[r2SCAN meta-GGA] orthorhombic SrAgGa2 (Cmcm, no. 63): bare conduction-electron plasma energy E_p = 4.21 eV, smallest principal Drude plasma energy ħω_p = 3.96 eV, lowest-energy plasmon = 12.57 eV, localised surface plasmon Q factor (−ε_1/ε_2) for 633 nm light = 0.38, solar absorptance of an opaque sample = 39 %, visible light transmittance of a 10 nm film = 27 %
[r2SCAN meta-GGA] tetragonal YPt2Al2 (P4/nmm, no. 129): bare conduction-electron plasma energy E_p = 4.16 eV, smallest principal Drude plasma energy ħω_p = 2.75 eV, lowest-energy plasmon = 16.22 eV, localised surface plasmon Q factor (−ε_1/ε_2) for 633 nm light = 0.65, solar absorptance of an opaque sample = 37 %, visible light transmittance of a 10 nm film = 36 %